crystal & symmetry & method & Hill shear modulus [GPa] & modulus of elasticity (Hill average) [GPa] & c$_{11}$ [GPa] & c$_{12}$ [GPa] & c$_{13}$ [GPa] & c$_{33}$ [GPa] \\
\hline
V5Mo3 & P4/mmm & MACE-MPA-0 (machine-learned potential) & 52.30 & 146.2 & 390.6 & 148.8 & 164.3 & 404.8 \\